crystal	space group	experimental value	functional	remark	incompressibility [GPa]
In4AuSbAs4	Imm2	-	MACE-MPA-0 (machine-learned potential)	-	52
orthorhombic BaN<sub>6</sub>	Fddd	BaN6 (P21/m): bulk modulus 42 GPa	optPBE-vdW	-	33
orthorhombic PtAgCuAl<sub>3</sub>	Pmm2	-	PBEsol	-	115
orthorhombic Cd<sub>3</sub>HgSSe<sub>3</sub>	Amm2	-	MACE-MPA-0 (machine-learned potential)	-	40
orthorhombic W<sub>2</sub>PtRu	Amm2	-	PBEsol	-	324
trigonal Ge<sub>4</sub>PbC<sub>3</sub>	P3m1	-	LDA	-	113
tetragonal Ta<sub>2</sub>Ru	I4/mmm	-	PBEsol	-	256
Nb3MoW2Ru3Ni3	P-1	-	SevenNet-l3i5 (machine-learned potential)	doubtful: it relaxed to a cell whose proportions differ from the given one's by over 8%	213
monoclinic NiCo<sub>5</sub>	P2/m	-	PET-OMat-S (machine-learned potential)	-	171
Hf2GaC	R-3m	-	HSE06	-	145
ZrPtPdZn	F-43m	-	HSE03	-	164
orthorhombic Mo<sub>2</sub>AsP	Pmc2<sub>1</sub>	-	PET-OMAD-S (machine-learned potential)	-	188
cubic RuRhGaGe	F-43m	-	MACE-MPA-0 (machine-learned potential)	-	215
trigonal SnSi<sub>5</sub>	P3m1	-	PBEsol	-	79
rhombohedral InGaB<sub>2</sub>N<sub>4</sub>	R3m	-	PBEsol	-	214
cubic InCuSn	F-43m	-	HSEsol	-	73
tetragonal Ta<sub>5</sub>NbSi<sub>2</sub>	P-4m2	-	PBEsol	-	208
monoclinic SrBiS<sub>2</sub>Cl	C2/m	-	HSE06	-	24
tetragonal LiBaInBi<sub>2</sub>	I-4m2	-	PET-OMat-S (machine-learned potential)	-	31
trigonal In<sub>3</sub>GaAl<sub>2</sub>Sb<sub>6</sub>	P3m1	-	PET-MAD-S 1.6+D3(BJ) (machine-learned potential)	-	48
TiMoWAl	P4mm	-	PET-OMat-S (machine-learned potential)	-	173
Mg3Zn4S7	R3m	-	PET-OMat-S (machine-learned potential)	-	62
BaZrAs2O8	P-3m1	-	PBEsol0	-	66
ordered In0.25Ga0.25Al0.5N	Cm	-	PBEsol	-	178
tetragonal Pd<sub>2</sub>InAl	P4/mmm	-	PBEsol	-	148
tetragonal Rb<sub>2</sub>CdCl<sub>2</sub>Br<sub>2</sub>	I4/mmm	-	PET-OMat-S+D3(BJ) (machine-learned potential)	-	20
3C-SiC	-	bulk modulus 224 GPa (β (cubic))	AFQMC	-	225
cubic Y<sub>6</sub>In<sub>2</sub>O	Fm-3m	-	PBEsol	-	67
trigonal YSc<sub>2</sub>In<sub>3</sub>N<sub>6</sub>	P3m1	-	PET-OMat-S (machine-learned potential)	-	166
orthorhombic In<sub>2</sub>SeBr<sub>2</sub>Cl<sub>2</sub>	Fmmm	-	MACE-MPA-0 (machine-learned potential)	-	15
rhombohedral RbBrCl<sub>2</sub>	R-3m	-	HSE06	-	10
Ti2Rh2BiAs	P-4m2	-	optB86b-vdW	-	146